{"compound": "Ga3PtV12", "space_group": "#47", "method": "r²SCAN", "elastic constant (C11) [GPa]": 288, "elastic constant (C12) [GPa]": 104, "elastic constant (C13) [GPa]": 96.7, "elastic constant (C22) [GPa]": 308, "elastic constant (C23) [GPa]": 85.4, "elastic constant (C33) [GPa]": 303}
{"compound": "As4Cu2La3Zn2", "space_group": "#164", "method": "r²SCAN", "field gradient Vzz (Cu) [×10²¹ V/m²]": 2.29, "field gradient's asymmetry (Cu)": 0.00, "quadrupole coupling size (Cu) [MHz]": 12.2, "highest NQR line (Cu) [MHz]": 6.09, "field gradient Vzz (Zn) [×10²¹ V/m²]": 0.75, "field gradient's asymmetry (Zn)": 0.00}
{"compound": "Cu6FeO8", "space_group": "#225", "method": "r2SCAN+U", "field gradient Vzz (O) [×10²¹ V/m²]": -8.33, "field gradient's asymmetry (O)": 0.72, "quadrupole coupling size (O) [MHz]": 5.15, "highest NQR line (O) [MHz]": 1.43}
{"compound": "Ge2La2OSc2", "space_group": "#139", "method": "r²SCAN", "field gradient Vzz (La) [×10²¹ V/m²]": 5.19, "field gradient's asymmetry (La)": 0.00, "quadrupole coupling size (La) [MHz]": 25.9, "highest NQR line (La) [MHz]": 5.54, "field gradient Vzz (Sc) [×10²¹ V/m²]": -2.64, "field gradient's asymmetry (Sc)": 0.01}
{"compound": "O4SeTl", "space_group": "#148", "method": "r²SCAN", "mean Bader basin volume (Tl) [Å³]": 22.7, "mean Bader basin volume (Se) [Å³]": 8.5, "mean Bader basin volume (O) [Å³]": 16.1}
{"compound": "NiScSi2", "space_group": "#71", "method": "r²SCAN", "states at the Fermi level per eV per atom of its element (Sc 3d)": 0.61, "states at the Fermi level per eV per atom of its element (Ni 3d)": 0.26, "states at the Fermi level per eV per atom of its element (Si 3p)": 0.19}
{"compound": "FeAl4O7", "space_group": "Cmcm", "method": "r2SCAN+U", "gap slope with pressure [meV/GPa]": -5.2, "calculated gap slope with log volume [eV]": 0.70, "calculated least direct gap slope with log volume [eV]": 0.49, "log moment slope with log volume": 0.02, "hydrostatic bulk modulus [GPa]": 136}
{"compound": "CaIr2Ga9", "space_group": "P6/mmm", "method": "r²SCAN", "colour CIELAB (L*)": 82, "colour CIELAB (a*)": -1, "colour CIELAB (b*)": 0.00, "colour CIELAB (C*)": 1}
{"compound": "Ba2FeO6W", "space_group": "#166", "method": "HSE", "calculated band gap [eV]": 2.33}
{"compound": "CrFeO8P2", "space_group": "#11", "method": "HSE", "sizes of the largest moments within atomic spheres (Fe) [μB]": 4.00, "sizes of the largest moments within atomic spheres (Cr) [μB]": 2.42}
{"compound": "cubic pyrochlore Ca2O7Ta2", "method": "r²SCAN", "distance to the next valence band [eV]": 0.00}
{"compound": "CuK5S2Te", "space_group": "#123", "method": "r2SCAN+rVV10 shifted to the HSE06 gap", "refractive index at long wavelengths": 1.77, "electronic permittivity": 3.15, "refractive index at 589 nm": 1.86, "birefringence at long wavelengths": 0.074, "birefringence at 589 nm": 0.084, "onset of direct absorption at 1 per μm [eV]": 3.32}